DFT results

Zn5MgSeTe5 (space group P1), mercury replacing zinc (Hg_Zn) (site 1 of 5), on 1 of 10 sublattice sites | DFT (LDA) (remark: doubtful: it includes the strain energy of another functional's geometry) | substitution energy E_sub: 0.45 eV
InFeZr2 (110) surface (space group P4/mmm), thickness t = 8.9 Å | DFT-HSE06 | theoretical bandgap: 0.00 eV